cubic ZrN (#225), free-standing 0.78 nm diameter [100] nanowire, 18 atoms per unit cell, composition Zr9N9, T = 300 K, transport along the wire axis; RPBE on rescaled r2SCAN geometries (remark: not checked against measurements); ballistic conductance for a Fermi level shift of -0.2 eV 5.06 G₀; ballistic conductance for a Fermi level shift of -0.1 eV 6.40 G₀; ballistic conductance for a Fermi level shift of +0.1 eV 6.64 G₀; ballistic conductance for a Fermi level shift of +0.2 eV 8.26 G₀
pristine molybdenum (110) substrate, Cl atom (bonded to Mo, and to 3 Mo of the surface) of intact adsorbed MoO2Cl2, surface concentration Γ = 0.89 nm⁻²; r2SCAN ΔSCF on r2SCAN+rVV10 geometries (remark: not checked against measurements; partly dissociated, with a bond stretched by over 18%; at best metastable, as a reacted form is lower); Cl 2p3/2 core-level shift (CLS) from Cl bound to Mo in gas-phase MoO2Cl2 after conversion to the vacuum scale by adding the adsorbate-free surface's work function -2.41 eV; initial-state contribution to the Cl 2p3/2 core-level shift relative to Cl bonded to Mo in gas-phase MoO2Cl2, with the work function of the adsorbate-free surface added 0.55 eV; screening term in ΔEB(Cl 2p3/2) relative to Mo-bound Cl in MoO2Cl2(g), with the adsorbate-free work function φ added to the Fermi-referenced EB -2.96 eV
amorphous In-Ga-Zn oxide (In:Ga:Zn = 3:1:2), Zn atom (bonded to 4 O at 1.92 to 2.04 Å), defect-free, quenched sample 1; LAK on r2SCAN geometries (remark: such values missed their lab check; a learned potential made the glass); zinc-67 quadrupolar coupling C_Q 16.5 MHz
Ag3O (P-31m), r2SCAN structure; PBEsol + Boltzmann transport with a constant relaxation time (remark: the same calculation in r2SCAN missed its lab check on Hall coefficients for a constant mean free path; it has a gap, or nearly one, in some functional, so may be no metal; a component's sign depends on the scattering that is assumed); weak-field ordinary Hall coefficient at 295 K with the magnetic field along the a axis -23.2 ×10⁻¹⁰ m³/C; normal Hall coefficient at 295 K in a weak magnetic field parallel to c (negative for n-type conduction) -5.42 ×10⁻¹⁰ m³/C; low-field ordinary Hall constant at 295 K, averaged over field directions (positive if hole-like) -17.3 ×10⁻¹⁰ m³/C
the reaction CH3C(O)O* → CH2C(O)O* + H* on Ru(10-11); harmonic transition-state theory on rev-vdW-DF2 (remark: this method missed its lab check on barriers); log10 of the rate constant of the forward reaction in s⁻¹ at 200 °C 5.7; log10 of the rate constant of the forward reaction in s⁻¹ at 300 °C 6.7; log10 of the rate constant of the forward reaction in s⁻¹ at 400 °C 7.4; common logarithm of the rate constant of the back reaction in s⁻¹ per site, at 300 °C and unit coverages 5.6
aqueous [Co(C3H4N2)(H2O)5]²⁺, octahedral, quartet, ligand bound by 1 ring N, protonated at ring N; ligand, in any protonation state: imidazole; B3LYP-D4/C-PCM with 12 explicit outer waters; avg. d(Co–N_ring) 2.089 Å; mean Co–O(water) bond distance 2.158 Å; number of H-bonds donated to outer-shell waters 10; H-bond count with outer waters (solute as acceptor) 4
baddeleyite-type HfO2, Ru in an interstitial position, charge +3, spin 1/2, about Ci symmetry, nucleus: O with 1 Ru at 1.98 Å and 3 Hf at 2.19 to 2.22 Å, 1.98 Å from the atom with the most spin, mean of 2 alike; r2SCAN on HSE06 geometries; ¹⁷O NQCC -3.71 MHz; atomic spin population (Voronoi partitioning) 0.072 electrons
Ge(100)-(2×1) with 0.5 ML OH and 0.5 ML H (one of each on every dimer, OH all on one side of the row), band of the Ge-O stretch of O bonded to Ge and Hf (mixed with the Hf-O stretch of O bonded to Ge and Hf; one mode per cell) at the reacting site after the step O-H* + HfCl4 → O-HfCl3* + HCl, 1.3 nm² per periodic cell; GGA-PBEsol (remark: not checked against measurements; the product may have lower forms; rough, from few k-points); infrared intensity per cell, sum of the two in-plane polarizations 25 km/mol
the gas-phase dissociative electron attachment e⁻ + SO → S + O⁻; B2GP-PLYP-D3(BJ)//ωB97X-D3(BJ) (remark: not checked against measurements); thermodynamic threshold energy at 0 K 3.91 eV
neutral complex [RuF6(H2O)] in water, pentagonal bipyramidal, triplet; ωB97M-V/SMD//B3LYP-D4 with no outer waters; E_HOMO -13.247 eV; LUMO energy (may be a diffuse state) -4.518 eV; continuum solvation energy -64.6 kJ/mol; dipole moment μ 8.76 D
cubic Al3Sc (#221), F hopping between interstitial positions; PBEsol on rescaled r2SCAN geometries (remark: not checked against measurements); migration energy for three-dimensional diffusion excluding zero-point energy 0.50 eV; activation energy for three-dimensional migration including r2SCAN zero-point energy 0.50 eV
antipolar orthorhombic Pbca ZrO2, lattice-matched to the polar phase's (001) plane under +3% biaxial strain, in its own preferred orientation by energy; LDA (remark: not checked against measurements); pseudocubic lattice parameter, shortest axis 4.856 Å; intermediate-length cell edge in the pseudocubic setting 5.167 Å; largest of the three pseudocubic cell lengths 5.370 Å
HCl_ads + O_ads -> OH_ads + Cl_ads on Al3Ti(110) (Al-terminated); RPBE//rev-vdW-DF2 (remark: a lower minimum lies just before the saddle; no saddle was found on the path; the top lies below the separated reactants or products); ΔE_max of the proposed path vs. separately adsorbed reactants -0.03 eV
Mg and Hf co-doped wurtzite AlN (12.5% and 12.5% of cation sites, respectively), unstressed, one Al36Mg6Hf6N48 SQS, uniform polarity inversion across the flat-layer hexagonal state; LDA (remark: the same calculation in r2SCAN+rVV10 missed its lab check; real films switch at far lower fields); forward-switching intrinsic Ec, from the steepest gradient of the energy–polarization path 13.5 MV/cm; homogeneous-switching coercive field from the path's steepest slope, backward 13.8 MV/cm
gaseous Ta(NEt)F3⁻, doublet, anion of: (ethylimido)trifluorotantalum; ωB97X-D3(BJ); largest F–Ta–N bond angle 135 °
rutile TiO2/SnO2 (110) superlattice, 2/1 cation-layer stacking, stress-free P2/m structure, ideal rutile axes, a ≤ b, monodomain, clamped-cell response at 0 K; GGA-PBEsol (remark: the same calculation in r2SCAN+rVV10 missed its lab check; the rutile cell can't hold a distortion that may lower it; undoped rutile TiO2 comes out much too soft); secant permittivity along the layer normal between ±1 MV/cm 36.2; out-of-plane polarisation induced by a field of 1 MV/cm 3.12 μC/cm2; dielectric energy density under a field of 1 MV/cm applied normal to the layers 1.56 J/cm³
gas-phase reaction H2O + SiF(OSiH3)3 → HF + Si(OH)(OSiH3)3, second reactant: a molecular model of a fluoride; surface modeled: silica; ωB97M-V//ωB97X-D3(BJ); Eckart transmission coefficient for the highest-energy transition state at 100 °C 1.2; Eckart transmission coefficient for the highest-energy transition state at 200 °C 1.1; Eckart transmission coefficient for the highest-energy transition state at 300 °C 1.1; Eckart transmission coefficient for the highest-energy transition state at 400 °C 1
I in place of one Si atom in the top plane of the Si-terminated IrSi(011) surface, axes b < a < c; r2SCAN+rVV10 on rescaled rev-vdW-DF2 geometries (remark: the same calculation in rev-vdW-DF2 missed its lab check on pure metals; reference state: a whole plane shifted sideways, so it may depend on the slab's size); E_seg (vs. equivalent site 4.5 Å deep, negative when this site is preferred) -3.53 eV
Si(100)-(2×1), with one OH and one H on each dimer, and every OH on the same side of the row versus amorphous HfO2 with 6.7 OH per nm², initial uptake of MoO2Cl2 after the inhibitor (dimethylamino)trimethylsilane (100 Pa; a full layer wherever it stays), 10 Pa precursor partial pressure; transition-state theory on rev-vdW-DF2//r2SCAN+rVV10 (no better than guessing on published processes) (remark: this method missed its lab check on sticking probabilities; first steps on ideal surfaces, not a film's selectivity; one patch of a glass that a learned potential made; this approach missed its lab check on selectivity; uptake on hydroxylated Si may be too low); log10 of the uptake rate on hydroxylated Si over that on HfO2 (250 °C) -20.9
amorphous gallium zinc oxide with an atomic Ga:Zn ratio of 1:5, Zn atom (bonded to 4 O; 2.51 Å from the defect) (the higher in shift of 2 such) at interstitial H (charge -1; as a hydroxyl; nearest metals Zn at 2.5 Å, Zn at 2.5 Å, Zn at 2.6 Å, Zn at 2.6 Å and Zn at 3.1 Å); r²SCAN (remark: not checked against measurements; a learned potential made the glass; metals trap two of the electrons, and in HSE06 such forms are almost never as stable as charge +1; includes a lasting rearrangement of the glass; without the cell's charged background, about 0.2 eV higher per unit of positive charge; with the core hole its sign may differ); initial-state Zn 1s core-level binding energy shift relative to the Zn average in the defect-free film 0.43 eV; initial-state ΔBE(Zn 1s) vs. the same atom without the defect 0.29 eV
gaseous PN, name: phosphorus mononitride; B2GP-PLYP-D3(BJ)//ωB97X-D3(BJ) (remark: not checked against measurements; spin-contaminated); AIE 12.05 eV
aqueous oxidation of the Si-Si bond of SiH(OSiH3)(SiH3)-SiH3 (a cluster model of silicon's native oxide) by peracetic acid, reactants plus 3 explicit H2O, etchant conc. 1 M, multistep oxidative route; ωB97M-V/SMD//B3LYP-D4 (remark: this method missed its lab check); reactant-complex free energy at 25 °C, referenced to the free reactants 25.1 kJ/mol; ΔG‡(TS1) relative to separated reactants (Si–O formation + 2 H transfers, 25 °C) 64.6 kJ/mol; Gibbs free energy change for forming the intermediate adduct from the separated reactants at 25 °C 56.6 kJ/mol; ΔG(TS2) vs. separated reactants (Si–O forming, Si–Si and O–O breaking, 25 °C) 87.6 kJ/mol; ΔG of the product complex vs. separated reactants (25 °C) -505.9 kJ/mol
amorphous oxide with a metal composition of In:Ga:Zn = 5:1:3, O atom (bonded to 2 In and 1 Zn; 3.02 Å from the defect) at an O vacancy holding two H (charge 0; as two H on metals; the missing O was bonded to 3 In and 1 Zn; nearest metals In at 1.9 Å, In at 2.5 Å, In at 2.5 Å, Zn at 2.6 Å and In at 3.6 Å); r²SCAN (remark: such values missed their lab check; a learned potential made the glass); ¹⁷O C_Q 4.63 MHz; EFG asymmetry parameter η 0.36
180° wall between polar domains on the (10-10) plane of wurtzite Al0.741Mg0.130Hf0.130N, zigzag-type IDB*, one random solid-solution snapshot, N = 216 sites; LDA on r2SCAN+rVV10 geometries (remark: not checked against measurements); EDW 176 mJ/m²; mean ΔEDW,mig (flat wall, single step) 330 mJ/m²